| Crystal | Symmetry | System | Method | Remark | Result |
|---|---|---|---|---|---|
| hexagonal Na2ZrWS4 | #187 | ε_biax = +1.5% in the (11-20) plane | PET-OMAD-S (machine-learned potential) | - | energy relative to the unstrained cell 2.968 meV/atom; mean in-plane stress, positive in tension 1.742 GPa |
| orthorhombic CoPtNi | #44 | +2% (001) biaxial strain, out-of-plane dimension fixed | GGA-PBEsol | - | magnetic moment 0.97 μB/atom |
| PtTe2 | - | freestanding sheet | PW91 | without LO-TO splitting | highest zone-center phonon 180 cm-1 |
| KV2F7 | Cmmm | - | r²SCAN | - | largest spin moment on one atom 1.870 μB |
| rhombohedral HfZr4CN4 | #160 | ε_biax = +3% in the (0001) plane | GGA-PBE | - | strain normal to the (0001) plane -2.061 % |
| rhombohedral VCo3Si4 | #146 | - | optB88-vdW | - | density of states within about 0.2 eV of the Fermi level 0.901 states/eV per atom |
| orthorhombic YNiC2 | #38 | ε_biax = -1% in the (001) plane | LAK | - | volume 12.3 Å³/atom |
| orthorhombic ScB7P8 | #44 | - | PBE+D3(BJ) | - | calculated band gap 0.00 eV |
| cubic TaAl12 | #204 | - | GGA-PBEsol | without LO-TO splitting | highest zone-center phonon 336 cm-1 |
| cubic BaSrDyNbO6 | #216 | - | SevenNet-0 (machine-learned potential) | - | volume 15.4 Å³/atom |
| cubic NaPF6 | #225 | - | LDA | doubtful | hole mass (harmonic mean over directions) 4.925 m_e |
| orthorhombic GeZrO3 | #38 | - | GGA-PBEsol | - | lowest optical phonon at the zone centre (negative if imaginary) -227.5 cm⁻¹ |